Computed values

We ran r²SCAN on GdBiV2O8 (space group I-4m2) and found that its formation energy is -2.68 eV/atom.
We ran r²SCAN on NiCuSn2 (space group Pmma) and found that its formation energy is -0.02 eV/atom.
We ran r²SCAN on Ca2Rh3Bi (space group R-3m) and found that its formation energy is -0.50 eV/atom.
We ran r2SCAN+rVV10 on Fr2NbNiS4 (space group Fddd) and found that its formation energy is -1.23 eV/atom.
When Ti2VAu (space group Ama2) is calculated with r²SCAN, the formation energy is -0.33 eV/atom.
We ran r2SCAN+rVV10 on Y4SnGeSe2 (space group I-4m2) and found that its formation energy is -1.57 eV/atom.
When TmLuS2Br2 (space group Pmm2) is calculated with r2SCAN+rVV10, the formation energy is -2.27 eV/atom.
When Rb6HCl5 (space group C2/m) is calculated with r2SCAN+rVV10, the formation energy is -1.94 eV/atom.
We ran r2SCAN+rVV10 on BaAg2SiTe2S2 (space group C2) and found that its formation energy is -0.81 eV/atom.
When MgMn2(PO4)2 (space group C2) is calculated with r2SCAN+U, the formation energy is -2.52 eV/atom.
When Ca2Ga2Se2S3 (space group P-3m1) is calculated with r2SCAN+rVV10, the formation energy is -1.49 eV/atom.
We ran r²SCAN on La2ScAlS6 (space group P21/c) and found that its formation energy is -2.13 eV/atom.
When Cs3LiCr2Br9 (space group P-3m1) is calculated with r2SCAN+U+rVV10, the formation energy is -1.53 eV/atom.
We ran r²SCAN on TaNi4Rh (space group F-43m) and found that its formation energy is -0.29 eV/atom.
When LaPtCu2 (space group R3m) is calculated with r²SCAN, the formation energy is -0.54 eV/atom.
We ran r²SCAN on VMo (space group Cmmm) and found that its formation energy is -0.10 eV/atom.